crystal & method & work per unit area to separate the interface into two free surfaces [J/m²] & closest atomic contact across the interface [angstrom] & interface dipole barrier [eV] \\
\hline
triclinic HfZrO4(001) [baddeleyite (001)] grown on BaTiF6(10-10) & r2SCAN+rVV10 & 1.43 & 1.91 & 0.17 \\
Ta2O5(100) grown on FeSe2(010) & r2SCAN+rVV10 & 0.82 & 2.26 & 0.33 \\